First-principles data

According to r2SCAN, ZnScNb2N5 in P3m1 (no spin) has a density of 5.65 g/cm³, a cohesive energy of 5.73 eV/atom and a states at Fermi level of 0.308 per eV per atom.